## W on Ga's site with added H near the interface of amorphous SiO2 on β-Ga2O3(-201), 2.6 Å into the β-Ga2O3 from interface 1
HISS results
remark: one site in one model; shallow levels aren't counted; includes a wider rearrangement of the stack; its depth differs with its charge
stable charge with the Fermi level at the VBM of β-Ga2O3: 4 e
stable charge with the Fermi level at the CBM of β-Ga2O3: 0.00 e